Computed values

formula	symmetry	method	mean distance from Cl to its 7 nearest neighbours [Å]
Li4H3O3Cl	P2_1/m, monoclinic	DFT-PBE	2.525